Simulation summary

NiSc2TiO6 in R3 | r²SCAN+U and HSE06 (remark: signs depend on the cell's orientation) | e11 component of the piezoelectric stress tensor: -0.06 C m⁻² | e14 component of the piezoelectric stress tensor: 0.16 C m⁻² | e15 component of the piezoelectric stress tensor: -0.35 C m⁻² | e22 component of the piezoelectric stress tensor: -0.01 C m⁻² | e31 component of the piezoelectric stress tensor: -0.56 C m⁻² | e33 component of the piezoelectric stress tensor: -1.56 C m⁻²
Bi₇Ta₃O₁₈ in P1, triclinic | DFT (r2SCAN) (remark: signs depend on the cell's orientation) | e31 component of the piezoelectric stress tensor: -0.38 C m⁻² | e32 component of the piezoelectric stress tensor: -0.54 C m⁻² | e33 component of the piezoelectric stress tensor: 0.22 C m⁻² | e34 component of the piezoelectric stress tensor: -0.02 C m⁻² | e35 component of the piezoelectric stress tensor: 0.09 C m⁻² | e36 component of the piezoelectric stress tensor: 0.33 C m⁻²
BiGaTeO₆ in P312, trigonal | DFT (r2SCAN) (remark: signs depend on the cell's orientation) | e14 component of the piezoelectric stress tensor: -0.14 C m⁻² | e22 component of the piezoelectric stress tensor: 0.43 C m⁻²
Bi₂MgTiO₆ in R3, rhombohedral | DFT (r2SCAN) (remark: signs depend on the cell's orientation) | e11 component of the piezoelectric stress tensor: -0.15 C m⁻² | e14 component of the piezoelectric stress tensor: 0.92 C m⁻² | e15 component of the piezoelectric stress tensor: 2.97 C m⁻² | e22 component of the piezoelectric stress tensor: 1.96 C m⁻² | e31 component of the piezoelectric stress tensor: 2.39 C m⁻² | e33 component of the piezoelectric stress tensor: 3.13 C m⁻²
ZnGaAsS in R3m, rhombohedral | DFT (r2SCAN) (remark: signs depend on the cell's orientation) | e15 component of the piezoelectric stress tensor: -0.07 C m⁻² | e22 component of the piezoelectric stress tensor: -0.09 C m⁻² | e31 component of the piezoelectric stress tensor: -0.11 C m⁻² | e33 component of the piezoelectric stress tensor: 0.03 C m⁻²
Cd4BeSe5 in I-4 | r²SCAN+rVV10 and r²SCAN (remark: signs depend on the cell's orientation) | e14 component of the piezoelectric stress tensor: 0.17 C m⁻² | e15 component of the piezoelectric stress tensor: 0.11 C m⁻² | e31 component of the piezoelectric stress tensor: 0.13 C m⁻² | e36 component of the piezoelectric stress tensor: 0.16 C m⁻²
ZnGa₂TeSe₃ in P1, triclinic | r²SCAN+rVV10 and r²SCAN (remark: signs depend on the cell's orientation) | e11 component of the piezoelectric stress tensor: 0.05 C m⁻² | e12 component of the piezoelectric stress tensor: 0.01 C m⁻² | e13 component of the piezoelectric stress tensor: 0.01 C m⁻² | e14 component of the piezoelectric stress tensor: -0.05 C m⁻² | e15 component of the piezoelectric stress tensor: -0.06 C m⁻² | e16 component of the piezoelectric stress tensor: 0.02 C m⁻²
Ca₄Ru₆O₁₉ in I23, cubic | r²SCAN and HSE06 (remark: signs depend on the cell's orientation) | e14 component of the piezoelectric stress tensor: -0.55 C m⁻²
ordered Ge₀.₁₈₇₅Si₀.₈₁₂₅ in P1, triclinic | DFT (r2SCAN) (remark: signs depend on the cell's orientation) | e11 component of the piezoelectric stress tensor: 0.00 C m⁻² | e12 component of the piezoelectric stress tensor: 0.00 C m⁻² | e13 component of the piezoelectric stress tensor: 0.00 C m⁻² | e14 component of the piezoelectric stress tensor: 0.00 C m⁻² | e15 component of the piezoelectric stress tensor: 0.00 C m⁻² | e16 component of the piezoelectric stress tensor: 0.00 C m⁻²
CaMnTeO₆ in P312, trigonal | r²SCAN+U and HSE06 (remark: signs depend on the cell's orientation) | e14 component of the piezoelectric stress tensor: 0.00 C m⁻² | e22 component of the piezoelectric stress tensor: -0.26 C m⁻²
Mg₂MnMoO₆ in P1, triclinic | r²SCAN+U and HSE06 (remark: signs depend on the cell's orientation) | e11 component of the piezoelectric stress tensor: -0.37 C m⁻² | e12 component of the piezoelectric stress tensor: 0.17 C m⁻² | e13 component of the piezoelectric stress tensor: 0.08 C m⁻² | e14 component of the piezoelectric stress tensor: 0.20 C m⁻² | e15 component of the piezoelectric stress tensor: 0.38 C m⁻² | e16 component of the piezoelectric stress tensor: -0.11 C m⁻²
CoMnSe₂ in P-4m2, tetragonal | r²SCAN+U+rVV10 and HSE06 (remark: signs depend on the cell's orientation) | e15 component of the piezoelectric stress tensor: 0.17 C m⁻² | e31 component of the piezoelectric stress tensor: 0.18 C m⁻²